First-principles data

Hf5NbRu4 (space group P4/mmm), (101) surface, 12.6 Å film | DFT-r2SCAN | work function Φ 3.78 eV
Rb3KIn4Sb4H4 (space group R3m) | PET-OMat-S (machine-learned potential) | formation energy per atom -0.27 eV/atom
KNbO3 (space group Pm), point defect Ir(Nb), 1 in every 6 substituted | DFT-PBEsol | net spin magnetic moment per cell 2 μ_B | highest spin moment of any atom 0.824 μ_B
Ga3AlN2Sb2 (space group P1) | r2SCAN+D3(BJ)-ATM | N(E) within ~0.4 eV of EF 0.157 states/eV per atom
BaLaCuS3 (space group Pnma), point defect Cd(Cu), 1 in every 8 substituted | PET-MAD-S 1.6+D3(BJ) (machine-learned potential) | substitutional energy 0.53 eV
WMoSeTe3, neutral point defect v(W) in a sheet, 36 atoms per supercell, pure elements as reference | DFT-r2SCAN | formation enthalpy 3.84 eV
RhSn4 (space group C2/m), neutral point defect Rh(Sn), calculated in a cell of 30 atoms | HSEsol | N(E) within ~0.4 eV of EF 0.355 states/eV per atom
TiW7 (space group P-4m2), Zr substituting for Ti, 1 in 4 | r2SCAN+SOC | N(E) within ~0.4 eV of EF 0.598 states/eV per atom